DFT results

an In vacancy with added 3 H near the interface of amorphous Al2O3 on amorphous In3GaZn2O8, 2.3 Å into the amorphous In3GaZn2O8 from interface 1
functional: TASK
remark: one site in one model; a metastable level in HSE06; the glass itself may hold the carrier; the same calculation in HSE06 missed its lab check
transition level above valence band of amorphous In3GaZn2O8 (+2/+1): 0.92 eV